Calculated properties

PBEsol run on Ir (space group Fm-3m), copper as a solute on the (111) face, vicinal (332) face without reconstruction, 12.5 Å terraces separated by close-packed B ledges (triangular microfacets), one Cu solute per 8.1 Å of ledge, replacing an outermost-layer Ir atom at the centre of the terrace finished: height above the unrelaxed terrace = 0.01 Å, shortest Cu-Ir distance = 2.69 Å